{"formula": "orthorhombic ZnCl2(010)/orthorhombic InI(001) interface, fit 2", "xc": "r2SCAN+rVV10", "work of interfacial separation [J m⁻²]": 0.382, "minimum distance across the interface d_min [angstrom]": 2.59, "interfacial dipole energy [eV]": 1.12}
{"formula": "cubic InSb(100)/cubic SrTe(100) interface", "xc": "r2SCAN+rVV10", "work of interfacial separation [J m⁻²]": 0.627, "minimum distance across the interface d_min [angstrom]": 3.30, "interfacial dipole energy [eV]": 1.09}
{"formula": "tetragonal HfSiS(001)/tetragonal MoO2(001) interface", "xc": "r2SCAN+rVV10", "work of interfacial separation [J m⁻²]": 1.71, "minimum distance across the interface d_min [angstrom]": 2.34, "interfacial contact potential [eV]": 0.421}
{"formula": "P42/nmc ZrO2(101) on P63mc GaN(10-10), fit 2", "xc": "r2SCAN+rVV10", "work of interfacial separation [J m⁻²]": 1.49, "minimum distance across the interface d_min [angstrom]": 1.93, "interfacial dipole energy [eV]": -0.285}